Computed values

- Heusler Ni2SnTi: r²SCAN tin 5p occupation number per atom 3.3, DOS-weighted average of E − EF over occupied Sn 5p states -4.20 eV
- C18H16N2PtS2 in Cc: r2SCAN+rVV10 hole effective mass at 8° from the normal to the bc plane 12 m₀, hole effective mass mh* at 8° from [001] 36 m₀
- ordered In1.75Ga0.25O3 in C2/c: r²SCAN m* of holes at 6° from the a-axis 4.3 m₀, b-axis hole effective mass 5.7 m₀, hole effective mass at 6° from the normal to the ab plane 7.3 m₀
- Ir3RhTa4 in Pmmm: r²SCAN B0 285 GPa